DFT results

RPBE on rescaled r²SCAN geometries gives a freestanding 0.47-nm-diameter nanowire oriented along the [100] direction of zirconium trialuminide (Al3Zr) in No. 139 (D023 structure, 4 atoms per repeat, as Al3Zr, 300 K, current along the wire) (remark: not checked against measurements; functionals differ widely on its moments; very sensitive to the Fermi level) a ballistic Landauer conductance of 1.74 G₀, a specific ballistic conductance Gb/A of 0.768 ×10¹⁵ S/m², a per-area ballistic conductance ratio (G/A)/(G/A)_bulk of 1.80, a conductivity relative to bulk at the same constant relaxation time of 0.978 and a relative contribution of the majority spin channel to the total ballistic conductance of 29 %.

RPBE on rescaled PBEsol geometries gives a free-standing 1.34 nm diameter [0001] nanowire of Co in P63/mmc (54 atoms per repeat, 300 K, current along the wire) (remark: not checked against measurements; a lower magnetic state may have been missed; the k-mesh may miscount a channel) a ballistic Landauer conductance of 16.8 G₀, a specific ballistic conductance Gb/A of 0.883 ×10¹⁵ S/m², a per-area ballistic conductance ratio (G/A)/(G/A)_bulk of 0.661, a conductivity relative to bulk at the same constant relaxation time of 0.617 and a relative contribution of the majority spin channel to the total ballistic conductance of 36 %.

RPBE on rescaled r²SCAN geometries gives a freestanding 0.94-nm-diameter nanowire oriented along the [110] direction of titanium trialuminide (Al3Ti) in No. 139 (D022 structure, 24 atoms per repeat, as Al18Ti6, 300 K, current along the wire) (remark: not checked against measurements) a ballistic quantum conductance at ΔEF = -0.2 eV of 3.80 G₀, a ballistic quantum conductance at ΔEF = -0.1 eV of 3.51 G₀, a ballistic quantum conductance at ΔEF = +0.1 eV of 2.94 G₀ and a ballistic quantum conductance at ΔEF = +0.2 eV of 3.37 G₀.

r²SCAN gives a free-standing 0.48 nm diameter [0001] nanowire of NbSi2 in P6222 (8 atoms per repeat, as Nb3Si5, 300 K, current along the wire) (remark: not checked against measurements; partly reconstructed from the ideal cut; another spin state competes) a ballistic quantum conductance at ΔEF = -0.2 eV of 0.959 G₀, a ballistic quantum conductance at ΔEF = -0.1 eV of 0.999 G₀, a ballistic quantum conductance at ΔEF = +0.1 eV of 1.31 G₀ and a ballistic quantum conductance at ΔEF = +0.2 eV of 2.76 G₀.

PBEsol + non-self-consistent spin-orbit coupling on rescaled r²SCAN geometries predicts that a freestanding 1-nm-diameter nanowire oriented along the [0001] direction of rhenium (Re) in No. 194 (24 atoms per repeat, 300 K, current along the wire) (remark: not checked against measurements) has a ballistic Landauer conductance of 9.09 G₀, a specific ballistic conductance Gb/A of 0.896 ×10¹⁵ S/m², a per-area ballistic conductance ratio (G/A)/(G/A)_bulk of 0.901 and a conductivity relative to bulk at the same constant relaxation time of 0.440.

r²SCAN gives a freestanding 1.35-nm-diameter nanowire oriented along the [2-1-10] direction of Al3Ir intermetallic in No. 194 (40 atoms per repeat, as Al30Ir10, 300 K, current along the wire) (remark: not checked against measurements) a ballistic quantum conductance at ΔEF = -0.2 eV of 9.08 G₀, a ballistic quantum conductance at ΔEF = -0.1 eV of 9.19 G₀, a ballistic quantum conductance at ΔEF = +0.1 eV of 6.76 G₀ and a ballistic quantum conductance at ΔEF = +0.2 eV of 7.06 G₀.

PBEsol + non-self-consistent spin-orbit coupling on rescaled r²SCAN geometries gives a freestanding 1.21-nm-diameter nanowire oriented along the [110] direction of OsAl intermetallic in No. 221 (36 atoms per repeat, as Al18Os18, 300 K, current along the wire) (remark: not checked against measurements; functionals differ widely on its moments; run without spin, though it may be magnetic) a ballistic quantum conductance at ΔEF = -0.2 eV of 6.08 G₀, a ballistic quantum conductance at ΔEF = -0.1 eV of 5.63 G₀, a ballistic quantum conductance at ΔEF = +0.1 eV of 5.70 G₀ and a ballistic quantum conductance at ΔEF = +0.2 eV of 4.75 G₀.

r²SCAN predicts that a freestanding 1.09-nm-diameter nanowire oriented along the [110] direction of Ru2Al3 intermetallic in No. 139 (30 atoms per repeat, as Al18Ru12, 300 K, current along the wire) (remark: not checked against measurements; magnetic here, unlike the bulk, perhaps spuriously; functionals differ widely on its moments; its moments gain little, and may vanish with more k-points) has a ballistic quantum conductance at ΔEF = -0.2 eV of 4.10 G₀, a ballistic quantum conductance at ΔEF = -0.1 eV of 4.89 G₀, a ballistic quantum conductance at ΔEF = +0.1 eV of 4.78 G₀ and a ballistic quantum conductance at ΔEF = +0.2 eV of 5.25 G₀.

RPBE on rescaled r²SCAN geometries predicts that a free-standing 0.58 nm diameter [111] nanowire of ScAl in Pm-3m (8 atoms per repeat, as Al4Sc4, 300 K, current along the wire) (remark: not checked against measurements; partly reconstructed from the ideal cut; very sensitive to the Fermi level) has a ballistic quantum conductance at ΔEF = -0.2 eV of 2.03 G₀, a ballistic quantum conductance at ΔEF = -0.1 eV of 1.62 G₀, a ballistic quantum conductance at ΔEF = +0.1 eV of 2.36 G₀ and a ballistic quantum conductance at ΔEF = +0.2 eV of 2.90 G₀.

PBEsol + non-self-consistent spin-orbit coupling on rescaled r²SCAN geometries gives a freestanding 0.48-nm-diameter nanowire oriented along the [110] direction of osmium monosilicide (OsSi) in No. 221 (6 atoms per repeat, as Os3Si3, 300 K, current along the wire) (remark: not checked against measurements; partly reconstructed from the ideal cut; very sensitive to the Fermi level) a ballistic Landauer conductance of 1.36 G₀, a specific ballistic conductance Gb/A of 0.576 ×10¹⁵ S/m², a per-area ballistic conductance ratio (G/A)/(G/A)_bulk of 1.68 and a conductivity relative to bulk at the same constant relaxation time of 0.352.

RPBE on rescaled r²SCAN geometries predicts that a free-standing 0.44 nm diameter [110] nanowire of Mo3Al in Pm-3n (7 atoms per repeat, as Al2Mo5, 300 K, current along the wire) (remark: not checked against measurements; functionals differ widely on its moments) has a ballistic quantum conductance at ΔEF = -0.2 eV of 1.27 G₀, a ballistic quantum conductance at ΔEF = -0.1 eV of 0.530 G₀, a ballistic quantum conductance at ΔEF = +0.1 eV of 0.858 G₀ and a ballistic quantum conductance at ΔEF = +0.2 eV of 1.05 G₀.

RPBE on rescaled r²SCAN geometries predicts that a freestanding 2.04-nm-diameter nanowire oriented along the [010] direction of nickel monosilicide (NiSi) in No. 62 (92 atoms per repeat, as Ni46Si46, 300 K, current along the wire) (remark: not checked against measurements) has a ballistic Landauer conductance of 19.2 G₀, a specific ballistic conductance Gb/A of 0.441 ×10¹⁵ S/m², a per-area ballistic conductance ratio (G/A)/(G/A)_bulk of 0.782 and a conductivity relative to bulk at the same constant relaxation time of 0.343.